Task: estimate the PBE0-D3(BJ)/SMD//B3LYP-D4 result for the nucleophilic cleavage by F⁻ of the Si–N bond in the Si(NH<sub>2</sub>)<sub>2</sub>(OH)-NHSiH<sub>3</sub> cluster model of Si3N4 in aqueous media (1 M etchant, 2 more waters treated explicitly, associative channel) (remark: this method missed its lab check).
Answer: Gibbs energy of the reactant complex relative to the separated reactants (25 °C) 7.9 kJ/mol, Gibbs energy of the first transition state relative to the separated reactants (Si-F forms, 25 °C) 52.6 kJ/mol, Gibbs energy of the first intermediate relative to the separated reactants (adduct, 25 °C) 25.6 kJ/mol, Gibbs energy of the second transition state relative to the separated reactants (H transfer, 25 °C) 59.8 kJ/mol, Gibbs energy of the second intermediate relative to the separated reactants (adduct, 25 °C) 61.6 kJ/mol and Gibbs energy of the product complex relative to the separated reactants (25 °C) 0.7 kJ/mol

Q: What does ωB97M-V on a saddle from the learned potential OrbMol-v2 give for the gas-phase ligand exchange Nb((CH3)3CN)(N(CH3)2)3 + SiH(CH3)3 → NbH((CH3)3CN)(N(CH3)2)2 + Si(CH3)3(N(CH3)2) (remark: not checked against measurements; DFT didn't confirm this saddle)?
A: The transition-state electronic energy relative to the separated reactants (singlet path) is 31.5 kJ/mol.

Q: What does r2SCAN+rVV10 give for the removal of one surface atom as AlCl3(g) on hydroxylated α-Al2O3(1-102), with 4.1 terminal OH and 4.1 bridging OH per nm², after replacing 5.8 OH per nm² by Cl (cell area 1.22 nm²) (remark: not checked against measurements; a rebuilt layer, which a real surface needn't reach; an upper bound; the starting surface has a lower form)?
A: The removal energy (at the easiest site found, with any ligands taken from the surface) is 4.08 eV.

Task: estimate the HSEsol result for the (Li<sub>i</sub> + Ca<sub>Ga</sub>) complex in monoclinic gallium oxide (ground-state configuration in each charge state) (remark: not checked against measurements).
Answer: relaxation volume (charge 0) 18.0 Å³, slope of the formation energy with tensile biaxial strain in the (001) plane (charge 0) -393 meV/% and slope of the formation energy with tensile strain under uniaxial stress along [100] (charge 0) -157 meV/%

Q: What does HSE06 ΔSCF on r2SCAN geometries give for the (Y<sub>Hf</sub> + C<sub>O</sub>) complex in ordered Hf<sub>0.5</sub>Zr<sub>0.5</sub>O<sub>2</sub> in Pc, monoclinic (polar orthorhombic phase, Hf and Zr in alternate (001) planes, charge +1, on the O site with 2 Zr at 2.04 to 2.16 Å and 1 Hf at 2.13 Å, atom: Y with 7 O at 2.15 to 3.00 Å, part of the defect) (remark: such values missed their lab check, which had only other elements)?
A: The core-level Y 3d binding-energy shift (relative to Y on Hf's site at charge -1) is 0.61 eV.

Q: What does r2SCAN+rVV10 give for wurtzite GaN with 8.33% In on the cation sublattice ((0001) film, -1% biaxial strain, one Ga<sub>44</sub>In<sub>4</sub>N<sub>48</sub> SQS, lowest-barrier unconstrained switching path found, 48 f.u.)?
A: The volume per cation site (at the transition state) is 23.39 Å³, the c/a ratio (at the transition state) is 1.688 and the calculated band gap (at the transition state) is 2.0 eV.

Task: estimate the r2SCAN result for a free-standing (0001) slab, 4.02 nm thick, of rhenium (Re) in P6<sub>3</sub>/mmc, hexagonal (number of atomic layers: 18, T: 300 K, transport axis: [11-20]) (remark: not checked against measurements; a lower magnetic state may have been missed).
Answer: ballistic conductance per width (Fermi level shifted by -0.2 eV) 63.5 G₀/nm, ballistic conductance per width (Fermi level shifted by -0.1 eV) 56.3 G₀/nm, ballistic conductance per width (Fermi level shifted by +0.1 eV) 49.0 G₀/nm and ballistic conductance per width (Fermi level shifted by +0.2 eV) 49.5 G₀/nm

Task: estimate the optB86b-vdW result for the AbC CbA-stacked ZrSSe/ZrSe<sub>2</sub> heterobilayer with ZrSSe on top, ordered S-Zr-Se from the bottom (sites labeled bottom to top, uppercase for anions and lowercase for cations, strained to the same lattice parameter) (remark: not checked against measurements; sensitive to the choice of valence shells).
Answer: energy relative to AbC AcB stacking 63.10 meV per unit cell and interlayer spacing between the facing atomic planes 3.509 Å